Simulation summary

Q: What does r2SCAN (VASP) give for S substituting for C at the (0001) stacking fault, (4,1) in Zhdanov notation, in SiC (P6<sub>3</sub>mc) (4H structure, stacking in Zhdanov notation toward the Si-polar face, net charge 0, ΔE = E(site) − E(bulk h site)) (remark: not checked against measurements; the charge may not stay on the guest; a lower structure may be missing)?
A: The site energy E<sub>site</sub> in cubic (ABC) stacking at a distance of 0.3 Å from the central plane of the fault in the anion-face direction is -0.609 eV, the E<sub>seg</sub> (cubic stacking, 2.2 Å from the fault midplane toward the cation face) is -0.263 eV, the site energy E<sub>site</sub> in cubic (ABC) stacking at a distance of 2.8 Å from the central plane of the fault in the anion-face direction is -0.615 eV, the site energy at 4.7 Å from the fault center toward the cation face (hexagonal stacking) is -0.094 eV and the E<sub>seg</sub> (cubic stacking, 9.8 Å from the fault midplane toward the cation face) is 0.069 eV.

Q: What does HSE06 on r2SCAN geometries (VASP) give for Zr_Ge at the (111) CTB in Ge (Fd-3m) (charge q = 0, vs. the same site in the bulk crystal) (remark: not checked against measurements; a lower structure may be missing)?
A: The relative energy of the site with local hexagonal stacking at a distance of 1.2 Å from the middle of the fault is -0.095 eV and the site energy at 2.1 Å from the fault center (cubic stacking) is -0.462 eV.

Q: What does HSE06 on r2SCAN geometries (VASP) give for Bi on Si's site at the coherent twin boundary on (111) in Si (Fd-3m) (charge +1, relative to its site in the bulk) (remark: not checked against measurements)?
A: The relative energy of the site with local hexagonal stacking at a distance of 1.2 Å from the middle of the fault is -0.063 eV and the site energy at 2.0 Å from the fault center (cubic stacking) is 0.003 eV.

Task: estimate the r2SCAN (VASP) result for Re substituting for Al at an intrinsic stacking fault (ISF) on (111) in Al (Fm-3m) (relative to the bulk site) (remark: not checked against measurements; the reference site may not be converged).
Answer: relative energy of the site with local hexagonal stacking at a distance of 1.2 Å from the middle of the fault 0.040 eV, site energy at 3.5 Å from the fault center (cubic stacking) 0.116 eV, site energy at 5.8 Å from the fault center (cubic stacking) -0.090 eV and site energy at 10.4 Å from the fault center (cubic stacking) -0.071 eV

Task: estimate the r2SCAN (VASP) result for Si substituting for Au at an intrinsic stacking fault (ISF) on (111) in Au (Fm-3m) (relative to the bulk site) (remark: not checked against measurements; a lower structure may be missing).
Answer: relative energy of the site with local hexagonal stacking at a distance of 1.2 Å from the middle of the fault -0.048 eV, site energy at 3.6 Å from the fault center (cubic stacking) -0.029 eV, site energy at 6.0 Å from the fault center (cubic stacking) -0.016 eV and site energy at 10.7 Å from the fault center (cubic stacking) 0.001 eV

Task: estimate the r2SCAN (VASP) result for the Sc vacancy at the (111) coherent twin boundary in intermetallic Al<sub>3</sub>Sc (Pm-3m) (mirror-related twin domains, vs. its bulk position) (remark: not checked against measurements; the reference site may not be converged).
Answer: site energy at 0.0 Å from the fault center with 12 Al neighbors -0.098 eV, site energy at 2.3 Å from the fault center with 12 Al neighbors -0.123 eV and site energy at 4.7 Å from the fault center with 12 Al neighbors 0.031 eV

Task: estimate the PBEsol on rescaled r2SCAN geometries (VASP) result for Ga substituting for Al at an intrinsic stacking fault (ISF) on (111) in aluminum phosphide AlP (F-43m) (charge q = 0, vs. the same site in the bulk crystal) (remark: not checked against measurements).
Answer: site energy at 0.4 Å from the fault center toward the cation face (hexagonal stacking) 0.010 eV, relative energy of the site in a hexagonally stacked layer 2.8 Å from the fault centre towards the anion-terminated face 0.002 eV and site energy E<sub>site</sub> in cubic (ABC) stacking at a distance of 5.9 Å from the central plane of the fault in the anion-face direction 0.001 eV

Task: estimate the HSE06 on r2SCAN geometries (VASP) result for Cd on In's site at the intrinsic stacking fault on (111) in InP (F-43m) (charge -1, relative to its site in the bulk on the polar fault's lower-energy side) (remark: not checked against measurements; uncertain by about 0.005 eV from the potential step across the fault).
Answer: site energy at 0.4 Å from the fault center toward the cation face (hexagonal stacking) 0.020 eV and relative energy of the site in a hexagonally stacked layer 3.0 Å from the fault centre towards the anion-terminated face -0.001 eV